Computed values

| crystal | system | functional | remark | harmonic vibrational wavenumber ν̃ [cm⁻¹] |
|---|---|---|---|---|
| α-cristobalite SiO<sub>2</sub>(101) slab bearing 4.9 single silanols (≡Si-OH) per square nanometer of surface | band of the Sn-O stretch of OH bonded to Hf and Sn (one mode per cell) at the reacting site after the step Sn-O-H* + HfCl4 → Sn-O-HfCl3* + HCl (earlier: SnCl4 binds at O-H and loses Cl as HCl, then H2O replaces the grafted group's Cl with OH, releasing HCl (three times)), A<sub>cell</sub> = 1.6 nm² | DFT (PBEsol) | such values missed their lab check in r2SCAN+rVV10; the product may have lower forms; less sure, as it couples to atoms that were held | 484 |